Calculated properties

Task: estimate the HSE06 result for lead chloride (PbCl2) (P2_1/m, #11) (ε_biax = +1.5% in the (100) plane, all other strains zero).
Answer: strain energy E_s 2.021 meV per atom and average in-plane normal stress (+ tensile, − compressive) 0.680 GPa

Q: What does r²SCAN give for Ga3AlSb4 (Amm2) (+1.2% uniaxial strain along [001])?
A: The strain energy E_s is 0.834 meV per atom and the axial stress under uniaxial loading (tensile positive) is 0.774 GPa.

Q: What does SevenNet-0 (machine-learned potential) give for InAlN2 (Pmc2_1, #26) (-0.8% (010) biaxial strain)?
A: The strain energy E_s is 1.539 meV per atom and the average in-plane normal stress (+ tensile, − compressive) is -2.361 GPa.

Task: estimate the rVV10 result for fluorite-type strontium chloride (Fm-3m, #225) (uniaxial strain ∥ [110]: -0.8%).
Answer: strain energy E_s 0.175 meV per atom and axial stress under uniaxial loading (tensile positive) -0.246 GPa